| Compound | Symmetry | System | Functional | Result |
|---|---|---|---|---|
| MgZn3Hg2Te6 | C2 | under biaxial strain of +1.6% in the (001) plane | PET-OMAD-S (machine-learned potential) | ΔE vs. the undeformed cell 2.162 meV/atom; average in-plane stress (tensile positive) 0.688 GPa |
| LaY2O4 | Cmcm | under biaxial strain of -0.75% in the (001) plane | r²SCAN | ΔE vs. the undeformed cell 1.463 meV/atom; average in-plane stress (tensile positive) -2.078 GPa |
| Pd10Au2SeS | I4/mmm | under uniaxial strain of +2% in the [001] direction | PET-OMat-S (machine-learned potential) | ΔE vs. the undeformed cell 1.908 meV/atom; σ_uniaxial (tensile > 0) 1.893 GPa |
| ordered Zr2Te2.5S0.5 | C2/m | under biaxial strain of -1.5% in the (010) plane | PET-OMAD-S (machine-learned potential) | ΔE vs. the undeformed cell 4.176 meV/atom; average in-plane stress (tensile positive) -1.849 GPa |